Simulation summary

wurtzite GaN in P63mc, interstitial O, charge -1, spin 1/2, about Cs symmetry, nucleus: N with 4 Ga at 1.91 to 2.00 Å, 2.55 Å from the atom with the most spin by HSE06 (remark: this charge is never the stable one) -> isotropic ¹⁴N hyperfine coupling a 26.4 MHz, axial ¹⁴N hyperfine coupling b (A∥ = a + 2b) 4.73 MHz, quadrupole coupling eQVzz/h of ¹⁴N -0.56 MHz, field-gradient asymmetry η 0.40, net spin on the atom (in its Voronoi cell) 0.090 electrons, net s spin on the atom (in its PAW sphere) 0.010 electrons
beta-silicon nitride, Au atom occupying a Si lattice site, charge +1, spin 1, about C1 symmetry, nucleus: N with 2 Si at 1.76 to 1.77 Å and 1 Au at 1.94 Å, with the most spin by DD-PBE0 on HSE06 geometries -> isotropic ¹⁴N hyperfine coupling a 20.8 MHz, axial ¹⁴N hyperfine coupling b (A∥ = a + 2b) 13.4 MHz, net spin on the atom (in its Voronoi cell) 0.564 electrons
wurtzite aluminum nitride in P6₃mc, antisite N on the Al sublattice, charge +3, spin 1/2, about Cs symmetry, nucleus: N with 4 Al at 1.86 to 1.91 Å, 2.9 Å from the atom with the most spin, mean of 2 alike by HSE06 -> isotropic ¹⁴N hyperfine coupling a 3.58 MHz, axial ¹⁴N hyperfine coupling b (A∥ = a + 2b) 2.27 MHz, quadrupole coupling eQVzz/h of ¹⁴N -0.07 MHz, net spin on the atom (in its Voronoi cell) 0.038 electrons, net s spin on the atom (in its PAW sphere) 0.002 electrons, net p spin on the atom (in its PAW sphere) 0.029 electrons
Si2N2O in Cmc21, Al on Si's site next to interstitial H, charge -1, spin 1/2, about C1 symmetry, nucleus: N with 3 Si at 1.71 to 1.74 Å, 2.55 Å from the atom with the most spin by HSE06 (remark: this charge is never the stable one) -> isotropic ¹⁴N hyperfine coupling a 6.19 MHz, axial ¹⁴N hyperfine coupling b (A∥ = a + 2b) 1.93 MHz, quadrupole coupling eQVzz/h of ¹⁴N -2.17 MHz, field-gradient asymmetry η 0.11, net spin on the atom (in its Voronoi cell) 0.031 electrons, net s spin on the atom (in its PAW sphere) 0.002 electrons
alpha-Al2O3 in R-3c, C on O's site next to N on O's site, charge +2, spin 1/2, about C1 symmetry, nucleus: N with 1 C at 1.41 Å and 4 Al at 1.92 to 2.25 Å, part of the defect, 1.41 Å from the atom with the most spin by DD-PBE0 on HSE06 geometries -> isotropic ¹⁴N hyperfine coupling a 2.08 MHz, axial ¹⁴N hyperfine coupling b (A∥ = a + 2b) 7.72 MHz, quadrupole coupling eQVzz/h of ¹⁴N 2.82 MHz, net spin on the atom (in its Voronoi cell) 0.137 electrons
m-hafnia, N interstitial complexed with a N interstitial, charge +1, spin 1/2, about C1 symmetry, nucleus: N with 1 N at 1.31 Å, 1 O at 1.44 Å and 3 Hf at 2.31 to 2.64 Å, part of the defect, 1.31 Å from the atom with the most spin by r2SCAN on HSE06 geometries (remark: this charge is never the stable one; in a test radical the isotropic part was over 25% off the all-electron value) -> isotropic ¹⁴N hyperfine coupling a 25.7 MHz, axial ¹⁴N hyperfine coupling b (A∥ = a + 2b) 17.1 MHz